formula, symmetry, system, theory, remark, result, experiment
NbAs2, Pa-3, -, DFT-r2SCAN, -, density 6.283 g/cm³; mean distance to the nearest neighbour 2.569 Å; lattice constant a 6.355 Å; shortest distance from Nb to another atom 2.657 Å, "NbAs2 (monoclinic, C2/m): density 7.41 g/cm³"
Ca3In2O6, "I4/mmm, tetragonal", -, DFT-HSE06, -, density 4.625 g/cm³; mean distance to the nearest neighbour 2.120 Å; lattice constant a 4.058 Å; lattice constant c 19.44 Å; mean distance from the In site to its 5 nearest neighbours 2.068 Å, -
Ca2O6TiZr, "P4/mmm, tetragonal", -, DFT-r2SCAN, -, density 4.097 g/cm³; mean distance to the nearest neighbour 2.113 Å; lattice constant a 4.009 Å; lattice constant c 7.951 Å; mean distance from the Ca site to its 12 nearest neighbours 2.828 Å, -
Bi4P4Se8TeS3, Pm, -, rev-vdW-DF2, -, density 5.885 g/cm³; mean distance to the nearest neighbour 2.544 Å; lattice constant a 7.114 Å; lattice constant b 3.900 Å; lattice constant c 18.67 Å; β of the conventional cell 98.49 °, -
NbPtS2Se2, "Pm, monoclinic", -, rev-vdW-DF2, -, density 6.919 g/cm³; mean distance to the nearest neighbour 2.474 Å; lattice constant a 5.875 Å; lattice constant b 3.517 Å; lattice constant c 5.925 Å; β of the conventional cell 90.69 °, -
ScTiGeN, P-3m1, -, DFT-r2SCAN, -, density 5.317 g/cm³; mean distance to the nearest neighbour 2.300 Å; lattice constant a 3.139 Å; lattice constant c 13.14 Å; mean distance from the Ge site to its 12 nearest neighbours 2.964 Å, -
CuGa2Ti, "Cmcm, orthorhombic", -, DFT-r2SCAN, -, density 7.096 g/cm³; mean distance to the nearest neighbour 2.521 Å; lattice constant a 3.864 Å; lattice constant b 9.720 Å; lattice constant c 6.252 Å; mean distance from the Ti site to its 17 nearest neighbours 3.027 Å, -
Co6Pd, "C2/m, monoclinic", -, DFT-PBEsol, -, density 9.860 g/cm³; mean distance to the nearest neighbour 2.415 Å; lattice constant a 10.73 Å; lattice constant b 2.525 Å; lattice constant c 6.123 Å; β of the conventional cell 111.0 °, -
Al2RuTi2, "R3m, rhombohedral", -, DFT-PBEsol, -, density 5.348 g/cm³; mean distance to the nearest neighbour 2.669 Å; lattice constant a 2.886 Å; mean distance from the Ru site to its 6 nearest neighbours 2.571 Å, -
C6H28N6S6Si2, "P-1, triclinic", -, DFT-PBEsol, -, density 1.470 g/cm³; mean distance to the nearest neighbour 1.251 Å; lattice constant a 8.596 Å; lattice constant b 10.42 Å; lattice constant c 11.94 Å; mean distance from the Si site to its 4 nearest neighbours 2.143 Å, -
BaAu2O2, I41/amd, -, DFT-r2SCAN, -, density 9.773 g/cm³; lattice constant a 6.003 Å, -
Ni5PdAl2, I4/mmm, -, DFT-r2SCAN, -, density 8.105 g/cm³; mean distance to the nearest neighbour 2.531 Å; lattice constant a 5.061 Å; lattice constant c 7.259 Å; mean distance from the Pd site to its 12 nearest neighbours 2.543 Å, -
F8TlV, "Amm2, orthorhombic", -, DFT-HSE06, -, density 4.955 g/cm³; mean distance to the nearest neighbour 1.900 Å; lattice constant a 7.022 Å; lattice constant b 6.259 Å; lattice constant c 6.212 Å; mean distance from the V site to its 6 nearest neighbours 1.791 Å, -
Ag2AuCu5, Amm2, -, DFT-r2SCAN, -, density 11.03 g/cm³; mean distance to the nearest neighbour 2.638 Å, -
Rh3Te2, R32, -, DFT-r2SCAN, -, density 9.342 g/cm³; mean distance to the nearest neighbour 2.580 Å; lattice constant a 6.570 Å; lattice constant c 8.043 Å; mean distance from the Rh site to its 8 nearest neighbours 2.731 Å, -
CrPt6W, "P-6m2, hexagonal", -, DFT-r2SCAN, -, density 19.34 g/cm³; lattice constant a 5.521 Å; lattice constant c 4.576 Å; mean distance from the W site to its 12 nearest neighbours 2.766 Å, -
BeSe4Zn3, "P-43m, cubic", uniaxial strain ∥ [001]: -1.5%, DFT-HSE06, -, density 5.051 g/cm³; mean distance to the nearest neighbour 2.337 Å; shortest distance from Se to its first shell of neighbours 2.266 Å; longest distance from Se to its first shell of neighbours 2.457 Å; mean transverse strain 0.530 %, -
V3Al, Pm-3n, +0.5% biaxial strain in the (001) plane, DFT-r2SCAN, -, density 5.474 g/cm³; mean distance to the nearest neighbour 2.418 Å; shortest distance from V to its first shell of neighbours 2.325 Å; longest distance from V to its first shell of neighbours 2.953 Å; strain normal to the (001) plane -1.477 %, -
As2GeMg2P2Si, "C2, monoclinic", "C2 configuration, 50% heteroatomic pairs", DFT-HSE06, -, density 3.315 g/cm³; mean distance to the nearest neighbour 2.364 Å; lattice constant a 8.250 Å; lattice constant b 10.63 Å; lattice constant c 8.248 Å; β of the conventional cell 90.01 °, -
EuRu2SiP, I4mm, -, DFT-PBEsol, -, density 8.417 g/cm³; mean distance to the nearest neighbour 2.497 Å; lattice constant a 4.089 Å; lattice constant c 9.752 Å; mean distance from the Eu site to its 22 nearest neighbours 3.378 Å, -
PtSe4W, "C2/m, monoclinic", -, rVV10, -, density 8.214 g/cm³; mean distance to the nearest neighbour 2.576 Å; lattice constant a 12.10 Å; lattice constant b 3.597 Å; lattice constant c 6.574 Å; β of the conventional cell 101.0 °, -
La5Ag4Zn, P4/mmm, -, DFT-r2SCAN, -, density 7.202 g/cm³; mean distance to the nearest neighbour 3.280 Å; lattice constant a 3.790 Å; lattice constant c 19.12 Å; mean distance from the Zn site to its 8 nearest neighbours 3.242 Å, -
F6LiSb, "Fm-3m, cubic", -, DFT-PBEsol, -, density 3.335 g/cm³; mean distance to the nearest neighbour 1.917 Å; lattice constant a 7.848 Å; mean distance from the Li site to its 6 nearest neighbours 2.022 Å, -
Ba3N3V, "Cmcm, orthorhombic", -, DFT-r2SCAN, -, density 5.532 g/cm³; mean distance to the nearest neighbour 2.220 Å; lattice constant a 9.207 Å; lattice constant b 11.38 Å; lattice constant c 5.788 Å; mean distance from the Ba site to its 5 nearest neighbours 2.906 Å, -
CoGdGe3, "Pmn2_1, orthorhombic", -, DFT-PBEsol, -, density 8.164 g/cm³; mean distance to the nearest neighbour 2.371 Å; lattice constant a 5.873 Å; lattice constant b 5.453 Å; lattice constant c 5.513 Å; shortest distance from Co to another atom 2.232 Å, -
CdHgSe2, "Imma, orthorhombic", -, DFT-r2SCAN, -, density 8.225 g/cm³; mean distance to the nearest neighbour 2.741 Å; lattice constant a 8.014 Å; lattice constant b 11.66 Å; lattice constant c 8.138 Å, -
Au2Pd, "Cmmm, orthorhombic", -, DFT-r2SCAN, -, density 16.63 g/cm³; mean distance to the nearest neighbour 2.833 Å; lattice constant a 4.107 Å; lattice constant b 12.31 Å; lattice constant c 3.954 Å, -
GeHf2O8Zr, "C2/m, monoclinic", -, DFT-r2SCAN, -, density 7.665 g/cm³; mean distance to the nearest neighbour 1.974 Å; lattice constant a 9.368 Å; lattice constant b 6.316 Å; lattice constant c 4.751 Å; β of the conventional cell 90.03 °, -
La2O6SbSc, "R3, rhombohedral", -, DFT-r2SCAN, -, density 6.228 g/cm³; mean distance to the nearest neighbour 2.161 Å; lattice constant a 6.032 Å; lattice constant c 27.44 Å; mean distance from the La site to its 6 nearest neighbours 2.486 Å, -
MnNi2, "P-3m1, trigonal", -, DFT-PBEsol, not the ground state, density 8.766 g/cm³; mean distance to the nearest neighbour 2.392 Å; lattice constant a 3.932 Å; lattice constant c 2.438 Å; mean distance from the Ni site to its 8 nearest neighbours 2.427 Å, -
KIF6, R-3m, -, DFT-r2SCAN, -, density 3.307 g/cm³; mean distance to the nearest neighbour 2.132 Å; lattice constant a 5.567 Å; lattice constant c 15.71 Å; mean distance from the K site to its 12 nearest neighbours 3.132 Å, -
MgHgZn3S5, Imm2, -, DFT-HSE06, -, density 4.469 g/cm³; mean distance to the nearest neighbour 2.387 Å; lattice constant a 3.925 Å; lattice constant b 3.924 Å; lattice constant c 28.05 Å; mean distance from the S site to its 4 nearest neighbours 2.414 Å, -